Formula	System	Theory	Remark	Net Sc growth per cycle (100 °C) [atoms/nm²]
thermal ALD of ScSi on Sc/Si-terminated ScSi(010) (axes c < a < b) from Sc(Me-amd)Cp2, then SiH3CH3	doses: 10 Pa for 2 s then 100 Pa for 10 s, with 5 s purges, Me-amd: N,N'-dimethylacetamidinate	a mean-field microkinetic model on RPBE//rev-vdW-DF2 (worse than guessing on published processes)	this model missed its lab check; the model has no silicide that is richer in Si; the precursor already loosens a ligand as it lands; the model has no sink for the precursor's carbon, so any that stays limits growth; no growth of ScSi, with solid SiC favoured; that may be false, as this functional puts deposition too far uphill	0.00